* cubic Cu in Fm-3m, solute element Ag at the (100)-oriented free surface, unreconstructed vicinal (9 -1 1) surface, steps along [011], terrace width 11.4 Å, one Ag atom per 7.6 Å of step length: DFT (PBEsol) (remark: not checked against measurements; the binding is too near zero to tell its sign) step-edge binding energy E_b (most favourable terrace site to most favourable step site, positive for attraction to the step) 0.04 eV, change in step energy per unit length on moving Ag from the terrace to the step -5 meV/Å, log₁₀ of the step/terrace Boltzmann population ratio per site at 25 °C (lowest-energy site of each, dilute limit) 0.6, log₁₀ of the step/terrace Boltzmann population ratio per site at 200 °C (lowest-energy site of each, dilute limit) 0.4, log₁₀ of the step/terrace Boltzmann population ratio per site at 400 °C (lowest-energy site of each, dilute limit) 0.3
* tetragonal Sr2Cu6P5 in I4/mmm, r2SCAN-optimized geometry: HSE06 + Boltzmann transport with a constant mean free path (remark: the same calculation in r2SCAN missed its lab check) ordinary Hall effect (OHE) coefficient in a weak a-axis magnetic field at 295 K (negative for electrons) 20.7 ×10⁻¹⁰ m³/C, 295 K low-field ordinary Hall coefficient (B along c, electrons negative, holes positive) 9.67 ×10⁻¹⁰ m³/C, 295 K ordinary Hall coeff. (low field, avg. over directions, − for electrons, + for holes) 17.0 ×10⁻¹⁰ m³/C
* a-Zr2Al2O7, reaction Al-O + NH3 → Al-NH2 + H-O of one molecule with one Al-O bond, for cleavage of one typical Al–O bond of length 1.96 Å, Al center bound to 5 O, departing O bound to 1 Al and 2 Zr, angles at O of 102° and 139° to the bond: PBE0-D3(BJ) on r2SCAN+rVV10 geometries (remark: the same calculation in r2SCAN+rVV10 missed its lab check on reaction energies; a learned potential made the glass; other bonds change too; the search is unsure in glasses with a metal; the attacked bond doesn't fully break) ΔE_rxn (vs. free molecule + empty glass, negative = favourable) 1.38 eV
* phosphorus adatom at the silicon-terminated (112) face of tetragonal WSi2: r2SCAN+rVV10//rev-vdW-DF2 (remark: the same calculation in rev-vdW-DF2 missed its lab check; the surface itself rearranges) formation energy relative to PH3(g) and H2(g) -1.19 eV
* perovskite SrTiO3 with 1 Zr for Ti in 4 formula units, (110) film at 0% biaxial strain, space group P1, pseudocubic axes a ≤ b: DFT (PBEsol) (remark: not checked against measurements; for one orientation of the dopants; the cell is polar, so this may be a frozen ferroelectric's response; omits the quantum motion that keeps real SrTiO3 non-polar; includes local shifts around the defects) point-charge polarization with formal ionic charges 15.6 μC cm⁻²
* breakdown of SiCl2(CH3)2 already adsorbed on iridium (111) into SiCl2CH3* and CH3*: harmonic transition-state theory on rev-vdW-DF2 (remark: this method missed its lab check on barriers; a lower path, on which other bonds change too, may exist; further bonds break past the saddle) log₁₀ of the forward rate constant k_f (s⁻¹) at 200 °C 0.4, log₁₀ of the forward rate constant k_f (s⁻¹) at 300 °C 2.3, log₁₀ of the forward rate constant k_f (s⁻¹) at 400 °C 3.7, base-10 logarithm of the per-site reverse rate constant in s⁻¹ at 300 °C and unit coverages -7.0, log10 of the reactive sticking coefficient at 300 °C -9.2
* methylated amorphous SiO2 (a model of SiOCH), with 2.8 Si-CH3 and 1.4 OH per nm², (1,3-cyclohexadiene)(p-cymene)ruthenium adsorbed, 1.45 nm² cell, gas at 10 Pa: transition-state theory on r2SCAN+rVV10 (remark: not checked against measurements; one patch of a glass that a learned potential made; the slab may have a lower form) log₁₀ of the equilibrium fractional surface coverage of the undissociated molecule at 250 °C, reactions excluded -7.2
* Y on Si's site in a stack of amorphous SiO2 between Mo(110) electrodes with 1.8 more O per nm², 3.9 Å from the electrode's outer plane at interface 1, in the amorphous SiO2, at a site bonded to 4 O, 8.9×10¹³ per cm²: LAK (remark: one site in one model; the defect moves or rebonds away from this site) change in the electrode's Bader electron count caused by the defect -0.44, Bader partial charge of Y 2.28 e